Calculated properties

compound & symmetry & system & functional & remark & result \\
\hline
hydroxylated monoclinic HfO2(-111), with 2.3 terminal OH and 2.3 bridging OH per nm² & - & band of the Hf-F stretch of F bonded to Hf and W (mixed with the symmetric Hf-O stretch of OH bonded to two Hf; the higher in wavenumber of 2 such; 2 modes per cell) at the reacting site after the step O-H* + WF6 → O-WF5* + HF, 1.3 nm² cell & r2SCAN+rVV10 & other bonds also changed, which the equation doesn't show; the product may have lower forms; less sure, as it couples to atoms that were held & share of the named motion in the band 59 % \\
titanium-doped InAs (F-43m) with a dopant concentration of 5.6×10²⁰ atoms/cm³ (3.12% of the indium replaced) & - & periodic array of neutral dopants, at the undoped r2SCAN+rVV10 lattice, a competing form, site symmetry -43m & DFT (r2SCAN) & not checked against measurements & energy relative to the preferred form with site symmetry -42m 0.09 eV; mean nearest-neighbor distance of Ti 2.528 Å; displacement of Ti from the lattice site 0.00 Å; magnetic moment per dopant 0.93 μB \\
a-InGaZnO (In:Ga:Zn = 2:3:1) & - & In atom (bonded to 5 O and 1 H; to 6 O without the defect; 2.17 Å from the defect) at interstitial H (charge -1; as H on metal; nearest metals Zn at 1.7 Å, Ga at 2.0 Å, In at 2.2 Å, In at 2.3 Å and Zn at 2.9 Å) & LAK on r2SCAN geometries & such values missed their lab check, which had only other elements; a learned potential made the glass; usually not the lowest form at this charge & quadrupole coupling C_Q of ¹¹⁵In -274 MHz \\
(101) face of α-cristobalite (SiO$_{2}$) bearing 4.9 single silanols (≡Si–OH) per square nanometre & - & reaction Al-O-H* + LaCp3 → Al-O-La(C5H5)2* + CpH (next cycle's ligand exchange; following O-H* + AlMe3 → O-AlMe2* + CH4 and then O-AlMe2* + H2O → O-AlMe(OH)* + CH4 and then O-AlMe(OH)* + H2O → O-Al(OH)2* + CH4; the grafted Al is bonded to one O and one OH of the surface), 1.63 nm² cell & r2SCAN+rVV10 & not checked against measurements; the reference surface relaxed to a lower form; the starting fragment isn't quite the equation's & adsorption energy before reaction (negative if bound) -1.58 eV; reaction energy (from the separated reactants to the separated products) -0.84 eV; reaction energy (from the separated reactants to the adsorbed products, before desorption) -1.76 eV; desorption energy of the gaseous product 0.92 eV \\
Cu-for-Al substitution at the Σ7 [$\bar{1}$11] (321) symmetrical tilt GB of NiAl (CsCl prototype) & - & 1.09 solute atoms per nm² & DFT (r2SCAN) & - & shortest Cu-Ni distance 2.43 Å; shortest Cu-Al distance 2.51 Å; Bader charge of the Cu solute -0.34 e; expansion normal to the boundary, relative to the clean one -0.03 Å \\
SiH$_{3}$SiH$_{2}$SiH$_{2}$ on PF$_{3}$-covered, Si-terminated CoSi$_{2}$(111) (PF$_{3}$ coverage 1.8 nm⁻²) & - & 1.12 nm² cell & RPBE//rev-vdW-DF2 & the same calculation in rev-vdW-DF2 missed its lab check on clean surfaces & formation energy (against SiH4(g) and H2(g)) 0.03 eV \\
SiO$_{2}$/GaN (polar faces) & - & Si atom (bonded to 2 O at 1.57 to 1.67 Å, 1 N at 1.80 Å and 1 Si at 2.37 Å; 1.5 Å from the defect's centre; 1.0 Å into the amorphous SiO2 from the interface at the N face (000-1) of GaN) at an O vacancy (charge 0; 1.3 Å into the amorphous SiO2 from the interface at the N face (000-1) of GaN) in a stack & r2SCAN ΔSCF on HSE06 geometries & atoms' shifts narrowly missed their lab check; one small model of the interface; the frozen core made Si's shifts 12% too large in test molecules & core-level Si 2p binding-energy shift (relative to the same atom without the defect) -0.86 eV \\
otherwise hydrogen-covered, 2×1-reconstructed (001) surface of silicon & - & reaction Sb(CH3)3(g) → Sb(CH3)2* + CH3* (dissociative adsorption) at the two atoms of one dimer (bare Si and bare Si), 2.36 nm² cell & HSE06-D3(BJ)//r2SCAN+rVV10 with a ωB97M-V cluster correction & not checked against measurements & adsorption energy before reaction (negative if bound) -1.59 eV; reaction energy (from the separated reactants to the product) -3.16 eV \\
Ni(Me-amd)2 adsorbed on Ni/Si-terminated NiSi(111) precovered with 2.6 N(CH3)2 per nm² & - & 1.54 nm² cell, Me-amd: N,N'-dimethylacetamidinate & rev-vdW-DF2 & the surface itself rearranges; a bond is so stretched that an adsorbate may be little more than its pieces; the layer rearranges into a higher form than its reference, and a lower one may exist & net Bader charge on the adsorbate -1.46 e; work function change on adsorption -0.98 eV; highest harmonic wavenumber of the adsorbate 3076 cm-1 \\
β-Si$_{3}$N$_{4}$(0001) with NH$_{2}$ and NH coverages of 6.0 and 6.0 nm⁻² & - & band of the N-H stretch of hydrogen-bonded NH2 bonded to Si (one mode per cell) at the reacting site after the step N-HfCl2(NH2)* + NH3 → N-HfCl(NH2)2* + HCl (earlier: HfCl4 binds at N-H and loses Cl as HCl, then NH3 replaces the grafted group's Cl with NH2, releasing HCl), 1.5 nm² cell & r2SCAN+rVV10 & the product may have lower forms & mean length of the stretching bonds 1.025 Å; Cartesian force constant between the bond's two atoms (along the bond) 36.8 eV/Å²; hydrogen-bond length from H to N 2.13 Å \\
Mg and Hf co-doped wurtzite GaN (16.7% and 16.7% of cation sites, respectively) & - & (0001) film at 0% biaxial strain, one quasi-random Ga32Mg8Hf8N48 cell & r2SCAN+rVV10 & not checked against measurements & lattice constant a 3.278 Å; lattice constant c 5.208 Å \\
gas-phase ligand-exchange reaction SiHCl$_{2}$CH$_{3}$ + Al(CH$_{3}$)$_{3}$ → SiCl$_{2}$(CH$_{3}$)$_{2}$ + AlH(CH$_{3}$)$_{2}$ & - & - & ωB97X-D3(BJ) & - & reaction entropy at 298 K and 1 bar -6.5 J/(mol K); zero-point contribution to the reaction enthalpy -0.9 kJ/mol \\
hydroxylated alpha-Al$_{2}$O$_{3}$ (0001) carrying 15.3 × 10¹⁴ bridging OH/cm² & - & band of the bend of CH bonded to two C and Ru (the 4th highest in wavenumber of 5 such; 2 modes per cell) at the reacting site after the step O-H* + RuCp2 → O-Ru(C5H5)* + CpH, 1.4 nm² cell & rev-vdW-DF2 & not checked against measurements; the product may have lower forms & infrared intensity (per cell, field normal to the surface) 6.4 km/mol \\
O vacancy decorated with 2 F atoms near the amorphous HfO$_{2}$/amorphous InGaZnO$_{4}$ interface & - & 2.0 Å into the amorphous InGaZnO4 from interface 2 & HISS & one site in one model; the defect moves or rebonds away from this site; involves a charge at which the stack's own anions bond to each other; the same calculation in HSE06 missed its lab check & transition level above valence band of amorphous InGaZnO4 (+2/0) 2.32 eV \\
zircon-type HfSiO$_{4}$ & - & substitutional vanadium impurity at the Hf site, net spin 1 μB at charge 0 and 2 μB at charge -1 & hybrid DFT (HSE06) & - & transition level above valence band (0/-1) 2.52 eV; transition level below conduction band (0/-1) 4.72 eV \\
monoclinic Ga$_{2}$O$_{3}$ & - & substitutional Be impurity at the Ga site adjacent to a substitutional Cl impurity at the O site ($\mathrm{Be_{Ga}}$–$\mathrm{Cl_{O}}$), charge +1, spin 1/2, on the Ga site with 4 O at a mean 1.84 Å and the O site with 3 Ga at a mean 1.91 Å, about C1 symmetry, nucleus: O with 1 Be at 1.68 Å and 2 Ga at 1.94 to 2.10 Å, with the most spin & hybrid DFT (HSE06) & - & net p spin on the atom (in its PAW sphere) 0.537 electrons \\
anatase TiO$_{2}$ (I41/amd) containing 4.6×10²⁰ cm⁻³ substitutional F on O sites (0.781% site fraction) & - & periodic array of neutral dopants, at the undoped r2SCAN lattice, no spin-orbit coupling & LAK on r2SCAN geometries & not checked against measurements & shift of the valence band edge on doping (aligned at the host's cores) -0.024 eV; spectral weight kept by the valence band edge 99 %; share of the valence band edge on F 0.0 %; shift of the conduction band edge on doping (aligned at the host's cores) 0.014 eV; spectral weight kept by the conduction band edge 99 %; share of the conduction band edge on F 0.0 % \\
cubic InP & F$\bar{4}$3m, no. 216 & substitutional N impurity at the P site adjacent to a substitutional O impurity at the P site ($\mathrm{N_{P}}$–$\mathrm{O_{P}}$), charge -1 & DFT (r2SCAN) & such values missed their lab check, which had only other elements; one k-point can split like atoms by about 0.3 eV & initial-state In 3d binding-energy shift from the perfect crystal (one atom 1.0 Å from the defect's centre) -0.40 eV; initial-state In 3d binding-energy shift from the perfect crystal (one atom 2.8 Å from the defect's centre) 0.12 eV; initial-state In 3d binding-energy shift from the perfect crystal (one atom 2.9 Å from the defect's centre) 0.13 eV; initial-state In 3d binding-energy shift from the perfect crystal (mean over 2 atoms 3.2 Å from the defect's centre) -0.11 eV; initial-state P 2p binding-energy shift from the perfect crystal (mean over 2 atoms 3.5 Å from the defect's centre) -0.41 eV; initial-state In 3d binding-energy shift from the perfect crystal (one atom 4.2 Å from the defect's centre, the lower in value of 2 sorts there) -0.25 eV \\
amorphous In-Ga oxide (In:Ga = 1:5) & - & O vacancy holding one H (charge 0; as H on metal; the missing O was bonded to 3 Ga; nearest metals Ga at 1.8 Å, Ga at 2.1 Å, Ga at 2.1 Å, In at 3.2 Å and Ga at 3.4 Å) & DFT (r2SCAN) & not checked against measurements; a learned potential made the glass; it may ionize in a larger cell; this form is never the stable one in HSE06 & standard deviation of the whole ESR pattern from In, Ga and H hyperfine splittings 80.5 mT; standard deviation of the whole ESR pattern from In, Ga and H hyperfine splittings (without the nucleus that adds most) 25.4 mT; participation ratio of the spin (as a share of a cell of about 180 atoms) 0.046 \\
transition state of the gas-phase abstraction Co(EtCp)2 + CH3 → Co(cyclo[C(CH2CH2)CHCHCHCH])(EtCp) + CH4 & - & triplet path & ωB97X-D3(BJ) & - & magnitude of the imaginary frequency 1821 cm-1; total Hirshfeld charge on the first reactant's atoms 0.02 e; net spin population on the first reactant's atoms 1.50 \\
gas-phase reaction SiH$_{2}$(CH$_{3}$)$_{2}$ + H$_{2}$ → SiH$_{3}$CH$_{3}$ + CH$_{4}$ & - & - & transition-state theory with Eckart tunneling on ωB97M-V//ωB97X-D3(BJ) & this method missed its lab check on rates & log10 of the rate constant in cm³ molecule⁻¹ s⁻¹ (100 °C, high-pressure limit) -52.9; log10 of the rate constant in cm³ molecule⁻¹ s⁻¹ (200 °C, high-pressure limit) -44.6; log10 of the rate constant in cm³ molecule⁻¹ s⁻¹ (300 °C, high-pressure limit) -38.9; log10 of the rate constant in cm³ molecule⁻¹ s⁻¹ (400 °C, high-pressure limit) -34.9 \\
Ru(0001) (clean) & - & band of the bend of SiH bonded to three Ru (mixed with the antisymmetric stretch of H bonded to Ru and Si; symmetric stretch of H bonded to Ru and Si; the highest in wavenumber of 3 such; one mode per cell) at the reacting site before the step Cl* + SiH3* → SiH3Cl (earlier: SiH3Cl dissociates at its bond to Cl), 1.0 nm² cell & DFT-PBEsol & such values missed their lab check in r2SCAN+rVV10 & harmonic wavenumber 674 cm-1 \\
Mg_4 adsorbed on 4H-SiC(0001) precovered with 1 ML of H (one atop each topmost Si) & - & unreacted with the surface & HSE06+D3(BJ)//r2SCAN+rVV10 & the same calculation in r2SCAN+rVV10 missed its lab check; a larger cell may hold a lower, longer shape; the flat form may be barely stable, or a saddle & energy of the heaped or upright form less the flat-lying form -0.07 eV \\
aqueous Ge(OH)F$_{2}$-SiH$_{3}$ + HF reaction (Ge–Si cleavage, SiGe cluster model) & - & 3 further explicit waters, etchant at 1 mol/L, associative path & ωB97M-V/C-PCM//B3LYP-D4 & this method missed its lab check; ωB97M-V's barriers for Ge and SiGe are far above those from measured etch rates & Gibbs energy barrier at 25 °C (largest rise from the reactants or any minimum reached first) 194.5 kJ/mol; log10 of the Eyring rate per bond in s⁻¹ (25 °C, 1 mol/L of etchant) -21.3 \\
wurtzite GaN & - & substitutional F impurity at the N site adjacent to a substitutional Zn impurity at the Ga site ($\mathrm{F_{N}}$–$\mathrm{Zn_{Ga}}$), charge 0, spin 1/2, about C1 symmetry, nucleus: N with 4 Ga at 1.94 to 1.96 Å, 1.96 Å from the atom with the most spin, the lower in isotropic coupling's size of 2 such & DD-PBE0 on HSE06 geometries & this charge is never the stable one & isotropic ¹⁴N hyperfine coupling a 25.9 MHz; axial ¹⁴N hyperfine coupling b (A∥ = a + 2b) 2.60 MHz; quadrupole coupling eQVzz/h of ¹⁴N -0.20 MHz; net spin on the atom (in its Voronoi cell) 0.059 electrons \\
interstitially incorporated Zn in amorphous Ta$_{40}$W$_{35}$Si$_{25}$ & - & relaxed from the largest voids, mean over sites & DFT (r2SCAN) & a learned potential made the glass & Bader charge of Zn (at rest) -0.47 e; Bader volume of Zn (at rest) 13.6 Å³; magnetic moment of Zn (at rest) 0 μB; distance from Zn to its nearest atom (at rest) 2.34 Å \\
clean Si$_{0.75}$Ge$_{0.25}$(001)-2×1 slab & - & band of the scissor of PH2 bonded to Si (one mode per cell) at the reacting site after the step PH3(g) → PH2* + H* (at the two atoms of one dimer (bare Si and bare Si)), 2.4 nm² cell & DFT-PBEsol & not checked against measurements; the product may have lower forms & infrared intensity (per cell, field normal to the surface) 1.9 km/mol \\
single bromine atom on a pristine suspended graphene membrane & - & - & transition-state theory on HSE06-D3(BJ) on r2SCAN+rVV10 geometries & not checked against measurements; bonds of the sheet break open; the atom probably desorbs more easily than it passes; rough, by a factor of ten or more; no tunnelling & log10 of the rate of crossing the barrier through the sheet in s⁻¹ (from where it lands, 25 °C) -249.4; log10 of the rate of crossing the barrier through the sheet in s⁻¹ (from where it lands, 400 °C) -104.2 \\
(001)-oriented anatase TiO$_{2}$ after surface hydroxylation (4.7 × 10¹⁴ terminal OH groups/cm²) & - & surface Ti atom (bonded to 5 O, and to Cl of the adsorbate; 1.6 Å below the adsorbate-free surface's top heavy atom; one of 2 alike) beside intact adsorbed TiCl4, coverage 0.78 per nm² & HSE06 ΔSCF on r2SCAN+rVV10 geometries & its lab check passed, but had no case like this; the real surface's full reconstruction is left out; a bond of the surface opens; less sure for a transition metal in a compound & core-level Ti 2p3/2 binding-energy shift (relative to the substrate's own line) -0.22 eV \\
amorphous In-Zn oxide (In:Zn = 2:1) & - & Zn atom (bonded to 4 O; 2.49 Å from the defect) at interstitial H (charge -1; as a hydroxyl; nearest metals In at 2.5 Å, Zn at 2.5 Å, In at 2.6 Å, In at 2.7 Å and In at 3.0 Å) & DFT (r2SCAN) & not checked against measurements; a learned potential made the glass; it may ionize in a larger cell; metals trap two of the electrons, and in HSE06 such forms are almost never as stable as charge +1; without the cell's charged background, about 0.2 eV higher per unit of positive charge; with the core hole its sign may differ & initial-state Zn 1s binding-energy shift (relative to its element's mean in the defect-free film) -0.15 eV; initial-state Zn 1s binding-energy shift (relative to the same atom without the defect) -0.24 eV \\
hydroxylated monoclinic ZrO2(-111), with 4.5 bridging OH per nm² & - & N atom (bonded to 2 H and N; donating an H bond to O) of intact adsorbed N2H4, coverage 0.75 per nm² & r2SCAN+rVV10 & - & bond length N-H 1.02 Å; bond length N-N 1.44 Å; hydrogen-bond length from H to its acceptor (donated to O) 2.04 Å; height above the adsorbate-free surface's top heavy atom 1.4 Å \\
Ir(100) + 20.4 Cl/nm² (adsorbed on the bare surface) & - & removal of one surface atom as IrCl3(g), 1.18 nm² cell & r2SCAN+rVV10 & not checked against measurements; a rebuilt layer, which a real surface needn't reach; an upper bound; r2SCAN+rVV10's magnetism here may be an artefact & removal energy (at the easiest site found, with any ligands taken from the surface) 2.52 eV \\